Computed values

* Nb2Ti3B6 (space group Cmmm): r2SCAN meta-GGA NN B–B separation 1.75 Å, minimum Ti–B interatomic distance 2.33 Å, minimum Nb–B interatomic distance 2.38 Å
* UAg2KCl8 (space group P-1): r2SCAN+U minimum Ag–Cl interatomic distance 2.49 Å, minimum U–Cl interatomic distance 2.52 Å, minimum K–Cl interatomic distance 3.06 Å
* Tc4U2La3 (space group C2/m): r2SCAN meta-GGA minimum U–Tc interatomic distance 2.50 Å, minimum La–Tc interatomic distance 3.18 Å
* C3S2Cl4 (space group P21/c): r2SCAN+rVV10 NN C–C separation 1.39 Å, minimum C–Cl interatomic distance 1.69 Å, minimum C–S interatomic distance 1.70 Å, minimum S–Cl interatomic distance 2.90 Å
* ZnAuGe (space group F-43m): r2SCAN meta-GGA minimum Au–Ge interatomic distance 2.63 Å, minimum Au–Zn interatomic distance 2.63 Å
* Mn2(HPO3)F2 (space group Pnma): r2SCAN+U minimum H–P interatomic distance 1.39 Å, minimum P–O interatomic distance 1.53 Å, minimum Mn–F interatomic distance 2.12 Å
* PuScRa2O6 (space group Fm-3m): r2SCAN meta-GGA minimum Sc–O interatomic distance 2.13 Å, minimum Pu–O interatomic distance 2.14 Å, minimum Ra–O interatomic distance 3.03 Å
* Pt2S3 (space group R-3m): r2SCAN+rVV10 minimum Pt–S interatomic distance 2.31 Å
* Ga3Pd12Fe (space group P4/mmm): r2SCAN meta-GGA minimum Fe–Pd interatomic distance 2.71 Å, minimum Pd–Ga interatomic distance 2.71 Å, NN Pd–Pd separation 2.71 Å
* Ga4Sb3As (space group P-43m): r2SCAN+rVV10 minimum Ga–As interatomic distance 2.50 Å, minimum Ga–Sb interatomic distance 2.63 Å
* FeCuBr2Cl2 (space group C2): r2SCAN+U+rVV10 minimum Fe–Cl interatomic distance 2.23 Å, minimum Cu–Cl interatomic distance 2.28 Å, minimum Fe–Br interatomic distance 2.37 Å
* Zn7Co5Mg (space group Imm2): r2SCAN meta-GGA NN Co–Co separation 2.39 Å, minimum Co–Zn interatomic distance 2.45 Å, minimum Mg–Zn interatomic distance 2.71 Å
* Pt5Ni6 (space group P1): r2SCAN meta-GGA minimum Ni–Pt interatomic distance 2.54 Å, NN Ni–Ni separation 2.57 Å
* PuCsCl14 (space group C2): r2SCAN+rVV10 NN Cl–Cl separation 2.01 Å, minimum Pu–Cl interatomic distance 2.48 Å, minimum Cs–Cl interatomic distance 3.17 Å
* C15H11NO2S6 (space group P-1): r2SCAN+rVV10 minimum C–H interatomic distance 1.08 Å, NN C–C separation 1.34 Å, minimum C–N interatomic distance 1.34 Å, minimum C–O interatomic distance 1.36 Å, minimum C–S interatomic distance 1.73 Å
* C11H16O3 (space group C2221): r2SCAN+rVV10 minimum C–H interatomic distance 1.09 Å, minimum C–O interatomic distance 1.21 Å
* Al4Rh3Fe (space group P4/mmm): r2SCAN meta-GGA minimum Fe–Al interatomic distance 2.53 Å, minimum Rh–Al interatomic distance 2.55 Å
* LiPd2Sn2 (space group P-3m1): r2SCAN meta-GGA minimum Pd–Sn interatomic distance 2.67 Å, minimum Li–Pd interatomic distance 2.74 Å
* BiYbRa2O6 (space group Fm-3m): r2SCAN meta-GGA minimum Bi–O interatomic distance 2.11 Å, minimum Yb–O interatomic distance 2.20 Å, minimum Ra–O interatomic distance 3.05 Å
* InCo2Nb2Sb (space group I-42d): r2SCAN meta-GGA minimum Co–Sb interatomic distance 2.52 Å, minimum Nb–Co interatomic distance 2.54 Å, minimum Co–In interatomic distance 2.61 Å
* Ni2LiO4 (space group Imma): r2SCAN+U minimum Ni–O interatomic distance 1.86 Å, minimum Li–O interatomic distance 1.92 Å
* RhSi3P2 (space group P1): r2SCAN meta-GGA minimum Si–P interatomic distance 2.25 Å, NN Si–Si separation 2.31 Å, minimum Rh–Si interatomic distance 2.35 Å
* MnNiP4 (space group P2/m): r2SCAN meta-GGA minimum Mn–P interatomic distance 2.22 Å, NN P–P separation 2.22 Å, minimum Ni–P interatomic distance 2.29 Å
* RbK2SnSb3 (space group Cm): r2SCAN+rVV10 minimum Sn–Sb interatomic distance 2.87 Å, NN Sb–Sb separation 2.88 Å, minimum K–Sn interatomic distance 3.57 Å, minimum K–Sb interatomic distance 3.60 Å, minimum Rb–Sn interatomic distance 3.63 Å
* In5PtPd4 (space group P4/mmm): r2SCAN meta-GGA minimum Pd–In interatomic distance 2.83 Å, minimum Pt–In interatomic distance 2.84 Å
* NbLaAsO (space group P4/nmm): r2SCAN meta-GGA minimum La–O interatomic distance 2.37 Å, minimum Nb–As interatomic distance 2.68 Å
* Na4Pu3HfTe8 (space group R-3m): r2SCAN+rVV10 minimum Hf–Te interatomic distance 2.94 Å, minimum Pu–Te interatomic distance 3.14 Å, minimum Na–Te interatomic distance 3.17 Å
* NiSr2P2 (space group C2/m): r2SCAN meta-GGA minimum Ni–P interatomic distance 2.23 Å, minimum Sr–P interatomic distance 3.07 Å
* MnLi5OF5 (space group P-6m2): r2SCAN+U minimum Li–F interatomic distance 1.95 Å, minimum Mn–O interatomic distance 1.96 Å
* WTa4C5 (space group R-3m): r2SCAN meta-GGA minimum W–C interatomic distance 2.20 Å, minimum Ta–C interatomic distance 2.22 Å
* CaSHI (space group P6_3mc): r2SCAN+rVV10 minimum H–S interatomic distance 1.34 Å, minimum Ca–S interatomic distance 2.80 Å, minimum H–I interatomic distance 3.21 Å
* AgAu2Sn2 (space group Immm): r2SCAN meta-GGA minimum Au–Sn interatomic distance 2.77 Å, minimum Ag–Au interatomic distance 2.80 Å